TiPdAs (P-62m) by HSE06 → calculated energy band gap 0.00 eV